Computed values

Within GGA-PBE, dolomite-type SrB₂SnO₆ (remark: without LO-TO splitting) is found to have a highest-frequency Γ mode without LO–TO splitting of 1194 cm-1. Within GGA-PBEsol, Cs₃NbAl₂B₃ (P6̄2m, hexagonal) (on the lattice of Cs3NbAl2C3) is found to have an electronic DOS in a window of about ±0.2 eV centered on the Fermi energy of 0.929 states/eV per atom.